Calculated properties

r²SCAN-D4//ωB97X-D3(BJ) gives the reaction TaF₃(OH)(g) → TaF₂(OH)(g) + F(g) (remark: not checked against measurements) a bond dissociation energy at 0 K of 6.04 eV.

rev-vdW-DF2 gives the I_Si defect 3.3 Å beneath the Ni/Si-terminated (010) surface of NiSi (indices refer to a cell with b < a < c) (remark: this method missed its lab check on pure metals) an E_f(I_Si) vs. HI(g) − 0.5 H₂(g) and solid Si of 3.27 eV and an impurity segregation energy, E(this site) − E(same site type 5.0 Å deep) of -0.11 eV.

optB88-vdW//rev-vdW-DF2 gives CCC(C)O adsorbed on Mo(321) (remark: the same calculation in rev-vdW-DF2 missed its lab check) a formation energy w.r.t. CH₄(g) + H₂O(g) + H₂(g) of 3.74 eV.

PBEsol on HSE06 geometries gives interstitial Li in monoclinic hafnium oxide in P2₁/c, No. 14 (charge 0, spin 1/2, about C1 symmetry, nucleus: Hf with 7 O at 2.05 to 2.26 Å, 5.62 Å from the atom with the most spin) (remark: hardly checked against measurements for such a metal; this charge is never the stable one; the orbital term is left out, and may be large; the isotropic part lacks core polarization) an isotropic component of the ¹⁷⁷Hf hyperfine tensor of 17.4 MHz and a ¹⁷⁷Hf anisotropic hyperfine parameter b (A∥ = a + 2b) of -0.53 MHz.

r²SCAN+rVV10 predicts that W(NtBu)2(NMe2)2 adsorbed on α-quartz SiO2(0001) with 9.7 geminal silanols per nm² (adsorbed as the whole molecule, 0.70 per square nanometre) (remark: at best metastable, as a reacted form is lower in r2SCAN+rVV10) has an adsorbate net charge from Bader analysis of 0.09 e and an adsorption-induced change in vacuum level, ΔE_vac of -0.59 eV.

r²SCAN predicts that a Ga atom (bonded to 4 O at 1.79 to 1.86 Å) (the higher in coupling of 2 such) in a-In–Ga–Zn–O with cation ratio In:Ga:Zn = 1:3:2 (quenched structure 1, no defects) (remark: such values missed their lab check; a learned potential made the glass) has a quadrupole interaction constant C_Q of the ⁷¹Ga nucleus of 16.4 MHz and a η (EFG) of 0.37.

transition-state theory on optB88-vdW//r²SCAN+rVV10 gives the reaction [C4H9S]* + MoO2Cl2 → Cl* + [C4H9S]MoO2Cl* at a full inhibitor layer of butanethiol (bound by BuSH → C4H9S* + ½ H2; 5.7 per nm²) on clean ruthenium (0001) surface (1.57 nm² slab cell, gas phase at 10 Pa) (remark: not checked against measurements; from a constrained structure, not a true saddle; the top may be a constrained point on the way into the layer; with estimated vibrations) a log10 k_fwd (k_fwd in s⁻¹, adsorbed reactant) at 400 °C of -8.2.

r²SCAN+rVV10 predicts that the etch step (*N)2(*NH)Si(NH2) + HF(g) → (*N)2SiF(NH2)···*NH2 (HF adding across the Si-N back bond (to *NH)) on amorphous Si₃N₄ surface terminated with 4.3 NH₂ and 4.3 NH per nm² (at the Si that starts bonded to N at 1.71, N at 1.71, N at 1.81 and N at 1.85 Å, 1.16 nm² cell) (remark: one patch of a glass that a learned potential made; one site of one small amorphous model; the surface is metastable, as it has a lower form) has a Hirshfeld charge on the reacting N atom at the transition state of -0.20 e, a Hirshfeld charge on the reacting F atom at the transition state of -0.37 e and a Hirshfeld charge on the reacting H atom at the transition state of 0.11 e.

PBEsol on r²SCAN geometries gives the APB on (110) in cubic indium phosphide (InP) in F4̄3m, No. 216 (after in-plane rigid-body translation from the ideal structure, 3% tensile strain normal to the plane, including work against the constant stress) (remark: not checked against measurements) a planar fault energy of 384 mJ/m².

PBEsol (partly with r²SCAN force constants) + T-matrix and Boltzmann transport predicts that substitutional Na on the Zn site in rhombohedral indium gallium zinc oxide (ZnInGaO₄) in R3m, No. 160 (ordered host, defect charge -1, defect density 1E20/cm³, carrier scattering of phonons omitted, direction-averaged) (remark: the same calculation in r2SCAN missed its lab check on dopants that give free carriers; the defect's scattering is probably a little low; the change in the bonds probably reaches beyond the atoms calculated; the real, disordered material conducts heat much less well) has a lattice thermal conductivity at 300 K with defect scattering from force-constant changes only of 20.8 W m⁻¹ K⁻¹.

transition-state theory on rev-vdW-DF2//r²SCAN+rVV10 predicts that the reaction [CH3O]* + Hf(NMe2)4 → NMe2* + [CH3O]Hf(NMe2)3 (Hf(NMe2)4 = tetrakis(dimethylamido)hafnium) at a full inhibitor layer of trimethoxy(propyl)silane (bound by Si(nPr)(OMe)3 → SiC5H13O2* + CH3O*; 1.3 per nm²) on bare (001) face of TiSi₂ in the C54 structure (Strukturbericht notation) (1.57 nm² slab cell, gas phase at 10 Pa) (remark: not checked against measurements; a higher saddle may lie on the way; an unconfirmed saddle; the slab has a lower form; with estimated vibrations) has a log10 k_fwd (k_fwd in s⁻¹, adsorbed reactant) at 250 °C of -3.6.

r²SCAN-D4/SMD//B3LYP-D4 gives the aqueous oxidation of the Si-H bond of Si(SiH3)(PH2)(OH)-H (a cluster model of silicon with phosphorus) by H2O2 (3 additional explicit water molecules, 1 M etchant, stepwise oxidation, alternative to the lowest pathway found) (remark: this method missed its lab check) a ΔG‡(25 °C, largest rise from reactants or any earlier minimum) of 70.0 kJ mol⁻¹.